Simulation summary

Q: What does r2SCAN+rVV10 give for a loss peak (mostly the antisymmetric deformation of CH3 bonded to Si; the higher in wavenumber of 2 such) in the infrared difference spectrum (after less before, reacting groups only, field normal to the surface, 20 cm-1 line width) of the step O-SiMe3* + ZnEt2 → O-ZnEt* + SiMe3Et (earlier: SiMe3(NMe2) binds at O-H and loses NMe2 as HNMe2) on α-cristobalite SiO2(101) surface with 4.9 single silanol groups per nm² (computational cell 1.6 nm² in area) (remark: such values missed their lab check in r2SCAN+rVV10; the product may have lower forms)?
A: The harmonic wavenumber is 1467 cm-1.